DFT results

When PtSrBaSi in R3m, #160 is calculated with r²SCAN+SOC (remark: doubtful: it includes the strain energy of another functional's geometry), the formation energy is -0.76 eV/atom. When PtZrS3Te in P3m1, #156 is calculated with r²SCAN+SOC (remark: doubtful: it includes the strain energy of another functional's geometry), the formation energy is -1.08 eV/atom. We ran PBEsol on ordered Ru2Si0.75Ge2.25 in P1, #1 (remark: doubtful: the cells may differ in a second way, such as a distortion that only some of them made, so their differences needn't come from the stated change) and found that its formation energy is -0.46 eV/atom. We ran r2SCAN on Al5NAs4 in Cm, #8 and found that its formation energy is -0.66 eV/atom. We ran HSE06 on Ba3NF3 in P2_1/m, #11 and found that its formation energy is -2.72 eV/atom. We ran r2SCAN on Ti4C3O in Pm-3m and found that its formation energy is -1.52 eV/atom. We ran PBEsol on Sr3CaCu2Sb2 in P-4m2 and found that its formation energy is -0.53 eV/atom. When VNbC in Pnma, #62 is calculated with PBEsol, the formation energy is -0.48 eV/atom. We ran PBEsol on CoZrGe in P4/nmm, #129 and found that its formation energy is -0.76 eV/atom. When Y3RhPd2In2Sn in Amm2 is calculated with PET-OMat-S (machine-learned potential), the formation energy is -0.86 eV/atom. We ran PBEsol on nickel monosilicide in P4/mmm, #123 and found that its formation energy is -0.39 eV/atom. In experiments on NiSi (Pnma), the formation enthalpy is -20.6 kcal/mol (298 K). We ran PBEsol on CdMgSSe in Cm, #8 and found that its formation energy is -0.95 eV/atom. When Ag2MgGeS4 in I-4, #82 is calculated with LDA (remark: doubtful: it includes the strain energy of another functional's geometry), the formation energy is -0.58 eV/atom. We ran HSE06 on monoclinic Cu2SiS3 in Cc and found that its formation energy is -0.57 eV/atom. When MnLiKCl6 in P312, #149 is calculated with r²SCAN+rVV10 (remark: doubtful: it includes the strain energy of another functional's geometry), the formation energy is -1.66 eV/atom. We ran HSE06 on Ag3Pt2Sc3 in P-62m, #189 and found that its formation energy is -0.80 eV/atom. We ran PBEsol on Zn3Fe3Nb2Zr4 in C2/m, #12 and found that its formation energy is -0.16 eV/atom. When Ag2Cu3Ni6Ir in Immm, #71 is calculated with r2SCAN (remark: doubtful), the formation energy is 0.22 eV/atom. When Hf2ScN3 in P-3m1, #164 is calculated with SOGGA (remark: doubtful: it includes the strain energy of another functional's geometry), the formation energy is -2.06 eV/atom. We ran PBEsol on Cu3CaSi2Ge2O12 in C2/m, #12 and found that its formation energy is -1.79 eV/atom. We ran optB86b-vdW on a two-dimensional (2D) nanosheet of Sn2HfS4Se2 in C2/m, #12 (1L) (remark: doubtful: it includes the strain energy of another functional's geometry) and found that its formation energy is -0.72 eV/atom. When Sn2NbHfS8 in Pm, #6 is calculated with r²SCAN+SOC (remark: doubtful: it includes the strain energy of another functional's geometry), the formation energy is -0.96 eV/atom. We ran r²SCAN+rVV10 on Ni3Ru3CuMo in Pmm2, #25 and found that its formation energy is 0.12 eV/atom. When ordered Mg0.25Cd0.75O in Pmmm, #47 is calculated with AM05, the formation energy is -1.44 eV/atom.